Crystal & Symmetry & Case & Functional & Result \\
\hline
Pb3ZrTiSnO9 & Cm & -0.5% biaxial strain in the (010) plane & DFT (PBEsol) & effective mass of electrons 0.35 m_e \\
trigonal Co4Pd3Ni3 & P3m1, #156 & +1% uniaxial strain along [11-20] & HISS & calculated VBM–CBM gap 0.00 eV \\
orthorhombic ordered SrSn0.75Si0.25 & Pmm2, #25 & +1.5% uniaxial strain along [001] & r2SCAN meta-GGA & electronic density of states near the Fermi level (within about 0.2 eV) 0.362 states/eV per atom; strain energy 1.476 meV per atom; axial stress under uniaxial loading (tensile positive) 0.919 GPa \\
monoclinic Si3TeO8 & C2, #5 & on the lattice of TeSe3O8 & HSE06 hybrid DFT & calculated VBM–CBM gap 4.20 eV \\
tetragonal Ag2CdGeTe4 & I-42m, #121 & - & PET-OMAD-S (machine-learned potential) & minimum optical phonon frequency ω_min at the Γ point (imaginary modes negative) 34.02 1/cm \\
V5Ru4Pt & P4/mmm & - & DFT (PBEsol) & volume per atom 13.4 Å³/atom \\
Zr2AuGa3 & R-3m & +2.4% biaxial strain in the (11-20) plane & rSCAN & electronic density of states near the Fermi level (within about 0.2 eV) 0.515 states/eV per atom \\
tetragonal Ba3V2O7 & I4/mmm, #139 & spins ferromagnetic & SCAN+rVV10 & electronic density of states near the Fermi level (within about 0.4 eV) 0.317 states/eV per atom; spin polarisation near the Fermi level 97.45 %; max. atomic spin moment m_s 1.040 μB \\